Simulation summary

At the DFT (PBEsol) level, Cd2InGa3S8 (C2, monoclinic) shows an electron band mass of 0.21 m_e.

According to DFT (PBEsol), the C7Si(11-20) surface (P3m1, trigonal) (5.3 Å film) has a surface energy σ of 0.91 J m-2.

According to DFT-LDA, a neutral Sn antisite on the In site in Ag5InSnSb (Pmm2, orthorhombic) (32-atom cell, from the pure elements) (remark: doubtful: it includes the strain energy of another functional's geometry) has a formation enthalpy of 0.26 eV.

According to rVV10, 1T-TaS2 has a mean density of states in a window of roughly ±0.4 eV centred on E_F of 0.481 states/eV per atom.

At the DFT (PBEsol) level, a neutral Sn antisite on the Zn site in MgZnSn2O6 (R3, rhombohedral) (40-atom cell) (remark: doubtful: the result may have an error that comes from the set-up or the analysis) shows a mean radial shift ⟨Δr⟩ of the defect's first neighbours (negative if inward) of 0.214 Å.

At the DFT (PBE) level, a neutral O vacancy (next to 1 Nb and 1 Ti) in Sr2TiNbO6 (P4/mmm, tetragonal) (30-atom cell) shows a mean density of states in a window of roughly ±0.4 eV centred on E_F of 0.295 states/eV per atom.

At the DFT (PBE) level, a neutral O vacancy (next to 1 Ta) in wolframite-type InTaO4 (24-atom cell, from the pure elements) shows a formation enthalpy of 4.60 eV.

At the DFT (PBE) level, the (11-20) surface of AuAg (R-3m) (8.8 Å film) (remark: doubtful) shows a mean density of states in a window of roughly ±0.2 eV centred on E_F of 0.249 states/eV per atom.

According to PW91, MgZn (Pmma) (remark: doubtful: it includes the strain energy of another functional's geometry) has a mixing energy relative to Mg and Zn in the P63/mmc structure of -95.89 meV per atom.

According to vdW-DF2, the ordered GaAs0.5Sb0.5(11-20) surface (P3m1, trigonal) (4.2 Å film) has an electron affinity of 3.78 eV.

At the DFT (PBE) level, TaReSi4 (C2/m) shows a volume of 13.9 Å^3/atom.

According to PET-MAD-S 1.6 (machine-learned potential), a 2D slab of In2GaSeS3 (P3m1, trigonal) (1 layer) (remark: doubtful: it includes the strain energy of another functional's geometry) has a formation enthalpy of -0.64 eV/atom.

At the DFT (PBE) level, a neutral O vacancy in MgO (Fm-3m, cubic) (54-atom cell) shows a mean radial shift ⟨Δr⟩ of the defect's first neighbours (negative if inward) of 0.012 Å and a maximum displacement of a host atom from its unrelaxed position of 0.012 Å.

At the DFT-LDA level, the (0001) surface of hcp Fe (P63/mmc) (3.8 Å film) (remark: doubtful) shows a work function φ of 5.12 eV. In experiments on Fe (Im-3m), the work function is 4.31 eV (polycrystal).

According to DFT (PBE), a thin film exposing the (110) face of KCl (about 9 Å thick, with Rb for the outermost K) has an ionization potential of 5.61 eV.

At the MACE-MPA-0 (machine-learned potential) level, HfZrTi4N6 (Pm) shows a v_t (polycrystal) of 4.367 km s⁻¹ and a θ_D from elastic constants of 661.3 K.